Simulation summary

| crystal | space group | case | measured | method | remark | result |
|---|---|---|---|---|---|---|
| orthorhombic BaPbZr2O6 | Amm2 | at 6 GPa | - | GGA-PBEsol | doubtful | hole effective mass (harmonic mean over directions) 1.585 m₀ |
| TiMoN2 | P-3m1 | +0.5% biaxial strain in the (0001) plane | - | AM05 | - | mean Fermi speed 3.331 10⁵ m/s |
| monoclinic ordered Mg0.375Zn0.625S | Pm | +1% biaxial strain in the (100) plane | - | r²SCAN | - | distance from Zn to its farthest first-shell neighbor 2.378 angstrom; strain perpendicular to the (100) plane -0.900 % |
| hexagonal ordered Hg0.5Zn0.5S | P63mc | +2.25% uniaxial strain along [1-100] | - | PBE0@PBE | - | calculated band gap 2.0 eV |
| SnTeO4 | Cmmm | - | - | GGA-PBEsol | - | hole effective mass (harmonic mean over directions) 0.605 m₀; modulus of rigidity (Hill average) 65.94 GPa; Hill Young's modulus EH 175.4 GPa |
| hexagonal Na2Mn3TaO8 | P63mc | - | - | PBE+U | - | maximum local spin moment 3.930 μ_B |
| PbO | - | nanosheet | - | SevenNet-0+D3(BJ) (machine-learned potential) | without LO-TO splitting | maximum zone-center phonon frequency (no LO-TO splitting) 456 1/cm |
| 21R-SiC | - | +4.5% uniaxial strain along [1-100], other dimensions held | unstrained SiC (alpha, wurtzite, P63mc): hole mass = 1 m_e (300 K) | GGA-PBEsol | - | hole effective mass (harmonic mean over directions) 0.548 m₀; strain-induced change in total energy 30.24 meV/atom; uniaxial tensile stress (negative in compression) 20.21 GPa |
| monoclinic ordered Mg0.375Cd0.5Hg0.125Se | Pm | - | - | B3LYP | - | calculated band gap 2.3 eV |
| orthorhombic MnCoPtNi | Pmmm | +1.5% biaxial strain in the (001) plane | - | GGA-PBEsol | doubtful | average DOS within approximately ±0.2 eV of the Fermi level 1.291 states/eV per atom; spin polarisation of the electronic states near the Fermi level 3.62 %; average in-plane stress (tensile positive) 2.564 GPa |
| tetragonal Y2Sc2GaN5 | I4/mmm | on the lattice of Y2Sc2InN5 | - | GGA-PBE | - | average distance from each atom to its closest neighbor 2.211 angstrom; ⟨d⟩ from the Ga site to its 6 NNs 2.284 angstrom |
| monoclinic ordered Mg0.5Zn0.5WO4 | P2 | - | - | GGA-PBE | doubtful: it includes the strain energy of another functional's geometry | formation energy per atom -2.2 eV per atom |
| cubic CuIn | Pm-3m | - | - | GGA-PBE | - | average DOS within approximately ±0.2 eV of the Fermi level 0.411 states/eV per atom; mean Fermi speed 10.86 10⁵ m/s |
| α-Ga2O3 | R-3c | - | - | LDA | - | hole effective mass (harmonic mean over directions) 1.348 m₀ |
| orthorhombic ordered Hf0.5Ti0.5N | Pmmn | +1.5% biaxial strain in the (001) plane | - | PET-OMat-S (machine-learned potential) | - | mean atomic volume 11 Å^3/atom |
| rhombohedral GeBi2Te4 | R-3m | +2% biaxial strain in the (0001) plane, other dimensions held | - | GFN1-xTB (tight binding) | - | strain-induced change in total energy 8.671 meV/atom; average in-plane stress (tensile positive) 2.220 GPa |